Simulation summary

Within LDA, Ge4N4OS in Cm (-1% biaxial strain in the (001) plane) is found to have a distance from N to its farthest first-shell neighbor of 1.854 Å and a strain perpendicular to the (001) plane of 0.242 %.